Computed values

We ran r2SCAN+rVV10 on Mn3CrTe8 (R-3m, #166) and found that its first-neighbor distance r(Mn–Te) is 2.69 Å and its first-neighbor distance r(Cr–Te) is 2.70 Å.